compound	space group	functional	result
Ti2FeAu	P4/mmm	r2SCAN+SOC	mL(Fe) with spins along the c direction 0.034 Bohr magnetons; orbital contribution to the Fe magnetic moment with spins oriented along the a axis 0.038 Bohr magnetons
double perovskite Sr2CuIrO6	-	r2SCAN+SOC	m_orb(Cu) for M ∥ [1 −0.01 −0.01] 0.026 Bohr magnetons; m_orb(Ir) for M ∥ [1 −0.01 −0.01] -0.015 Bohr magnetons; m_orb(Cu) for M ∥ [0.02 1 0.15] 0.028 Bohr magnetons; m_orb(Ir) for M ∥ [0.02 1 0.15] -0.014 Bohr magnetons
CrNi9Al2	P4/mmm	r2SCAN+SOC	mL(Cr) with spins along the c direction 0.002 Bohr magnetons; orbital contribution to the Cr magnetic moment with spins oriented along the a axis -0.003 Bohr magnetons
Rb3SrMn2F9	P-3m1	r2SCAN+SOC	mL(Mn) with spins along the c direction 0.002 Bohr magnetons; orbital contribution to the Mn magnetic moment with spins oriented along the a axis 0.002 Bohr magnetons